DFT results

Q: What does TM give for Cu₄SSe₇Si₂Zn₂ (space group Pm, #6) (remark: doubtful: it includes the strain energy of another functional's geometry)?
A: The ΔH_mix relative to Cu₂ZnSiS₄ (Pmn21) and Cu₂ZnSiSe₄ (Pmn21) is 0.289 meV atom⁻¹.